gaseous ZrCl2(OMe)⁺, singlet, cation of: dichloro(methoxo)zirconium / ωB97X-D3(BJ) / q_Hirshfeld(Zr) 1.11 e / q_Hirshfeld per Cl atom -0.07 e / Hirshfeld charge on the methoxy ligand 0.03 e
first intermediate in the aqueous cleavage of the Si-H bond of SiH-H on an edge of a ten-atom cage cut from silicon and capped with H, as on a (100) face (a cluster model of silicon) by OH⁻, 3 further explicit waters, etchant at 1 mol/L, associative path; at this point: adduct / ωB97M-V/SMD//B3LYP-D4 / Si–H(leaving group) Wiberg bond index 0.91 / intrinsic atomic orbital (IAO) charge on the Si center 0.70 e / IAO partial charge of the leaving hydrogen atom -0.16 e / Wiberg bond index (WBI) for the new Si-O bond 0.52